Crystal  Case  Theory  Remark  Result
gaseous CoBr(CO)2  name: bromodicarbonylcobalt  ωB97X-D3(BJ)  -  r(Co-Br) 2.282 angstrom; distance from the cobalt centre to a ligand carbon atom 1.898 angstrom; smallest angle between Co–Br and Co–C bonds at the same Co atom 128 °; ∠(Br–Co–C)_max 130 °; ∠C–Co–C 102 °
gaseous CoBr(CO)3⁺  doublet, cation of: bromotricarbonylcobalt  ωB97X-D3(BJ)  a ground state's spin is unsure  r(Co-Br) 2.284 angstrom; shortest central atom–ligand distance d(Co–C) 1.905 angstrom; longest Co–C distance from the central atom to a ligand 1.913 angstrom; smallest angle between Co–Br and Co–C bonds at the same Co atom 84 °; ∠(Br–Co–C)_max 180 °; smallest angle between two Co–C bonds at the same Co atom 96 °